crystal & symmetry & case & method & remark & result \\
\hline
Hg2PF & R3m, No. 160 & - & PET-MAD-S 1.6 (machine-learned potential) & - & mean atomic volume 23.4 Å3/atom \\
AlZn & P4/mmm, No. 123 & - & PBE & - & frequency of the lowest Γ-point optical mode (negative values denote imaginary frequencies) 148.9 cm-1 \\
MoMn5Ir2 & Amm2, No. 38 & +1.6% biaxial strain in the (010) plane & MACE-MPA-0 (machine-learned potential) & - & strain energy 4.663 meV atom⁻¹; avg. in-plane stress (+ = tension) 3.467 GPa \\
ordered Sn0.5Ge0.5S2 & I-4, No. 82 & +1.6% uniaxial strain along [100] & PBEsol & - & c lattice constant 9.270 Å; calculated density 3.443 g/cm³; average nearest-neighbor distance 2.255 Å; minimum first-shell distance around S 2.222 Å; maximum first-shell bond length around sulfur 2.419 Å; mean transverse normal strain -0.297 % \\
LiLaRu2O6 & Imm2, No. 44 & - & MACE-MPA-0 (machine-learned potential) & - & mean atomic volume 11.7 Å3/atom \\
ordered Zr0.5Ti0.5Se2 & P-3m1, No. 164 & - & r²SCAN+rVV10 & doubtful: it includes the strain energy of another functional's geometry & enthalpy of formation -1.41 eV atom⁻¹ \\
Ba3Ga3Si2TaO14 & P321 & - & PBE & - & m_e* 0.56 m₀ \\
W5Mo2 & Fmmm, No. 69 & - & EAM (force field) & - & frequency of the lowest Γ-point optical mode (negative values denote imaginary frequencies) 59.12 cm-1 \\
CuGaW2O8 & P2, No. 3 & -3% uniaxial strain along [100] & AM05 & - & theoretical smallest valence-to-conduction band gap at the same k-point 0.560 eV \\
Pd2InSb & P4/mmm & - & PBE & - & mean atomic volume 19.0 Å3/atom \\
TeBr2 & P4_2/mnm, No. 136 & at 2 GPa & PBEsol+D3(BJ) & - & harmonic average of the effective mass of holes over crystal directions 0.407 m₀ \\
LaIr3Ge2 & P6/mmm, No. 191 & - & PBEsol & - & frequency of the lowest Γ-point optical mode (negative values denote imaginary frequencies) 47.87 cm-1 \\
ordered Sn0.75Ge0.25O2 & Immm, No. 71 & - & rigid-ion Morse (force field) & - & mean atomic volume 11.3 Å3/atom \\
WNbO4 & Cmmm & - & PBEsol & - & unit cell dimension a 6.969 Å; b-axis length 7.029 Å; c lattice constant 2.762 Å; calculated density 8.366 g/cm³; average nearest-neighbor distance 1.989 Å; minimum first-shell distance around O 1.953 Å \\
Ti2Co2GeSi & P-6, No. 174 & - & r²SCAN & - & unit cell dimension a 6.044 Å; c lattice constant 7.450 Å; calculated density 6.643 g/cm³; average nearest-neighbor distance 2.405 Å; minimum first-shell distance around Ti 2.560 Å; maximum first-shell bond length around titanium 3.156 Å \\
IrCoCu4Al6 & P2/m, No. 10 & - & SevenNet-l3i5 (machine-learned potential) & - & enthalpy of formation -0.33 eV atom⁻¹ \\